diamond cubic silicon, substitutional vanadium atom, charge 0, spin 1/2, about D2d symmetry, nucleus: Si with 4 Si at 2.35 to 2.36 Å, 5.98 Å from the atom with the most spin, mean of 8 alike | PBEsol on HSE06 geometries (remark: the ground state is unsure; not a gapped ground state in this method; sensitive to the k-mesh) | net unpaired spin inside the atomic Voronoi polyhedron: -0.003 electrons
baddeleyite-type hafnia, fluorine–aluminum defect pair (F<sub>i</sub>–Al<sub>Hf</sub>), charge -1, spin 1/2, about C1 symmetry, nucleus: Hf with 7 O at 2.06 to 2.36 Å and 1 F at 2.20 Å, 2.24 Å from the atom with the most spin | r²SCAN on HSE06 geometries (remark: this charge is never the stable one) | net unpaired spin inside the atomic Voronoi polyhedron: -0.003 electrons
α-quartz SiO2 (P3221), interstitial F next to interstitial F, charge -1, spin 1/2, about C1 symmetry, nucleus: O with 2 Si at 1.66 to 1.85 Å, with the most spin | r²SCAN on HSE06 geometries (remark: this charge is never the stable one; HSE06, which gave the structure, may spread the hole too far) | net unpaired spin inside the atomic Voronoi polyhedron: 0.520 electrons
β-silicon nitride, substitutional gold impurity at the silicon site, charge +1, spin 1, about C1 symmetry, nucleus: Si with 4 N at 1.70 to 1.77 Å, 1.77 Å from the atom with the most spin | PBEsol on HSE06 geometries | net unpaired spin inside the atomic Voronoi polyhedron: 0.004 electrons
4H-silicon carbide, oxygen–oxygen defect pair (O<sub>C</sub>–O<sub>C</sub>), 4H polytype, charge -1, spin 1/2, on the hexagonal site of C and the hexagonal site of C, about C1 symmetry, nucleus: Si with 1 O at 1.86 Å and 3 C at 1.92 to 1.94 Å, with the most spin | r²SCAN on HSE06 geometries | net unpaired spin inside the atomic Voronoi polyhedron: 0.238 electrons
zinc-blende SiGe (F-43m, #216), substitutional copper impurity at the silicon site, an ordered alloy, charge -2, spin 1/2, about Cs symmetry, nucleus: Ge with 1 Cu at 2.36 Å and 3 Si at 2.38 to 2.41 Å, with the most spin | HSE06 | net unpaired spin inside the atomic Voronoi polyhedron: 0.206 electrons | l = 0 projected spin population in the atom's PAW sphere: 0.029 electrons | p-orbital spin population in the atom's PAW sphere: 0.106 electrons
sinoite (disilicon dinitride oxide), substitutional iron impurity at the silicon site, charge -2, spin 2, about C1 symmetry, nucleus: Fe with 1 O at 1.88 Å and 3 N at 1.98 Å, part of the defect and with the most spin | HSE06 | net unpaired spin inside the atomic Voronoi polyhedron: 3.621 electrons | l = 0 projected spin population in the atom's PAW sphere: 0.019 electrons | p-orbital spin population in the atom's PAW sphere: 0.060 electrons | d-orbital spin population in the atom's PAW sphere: 3.464 electrons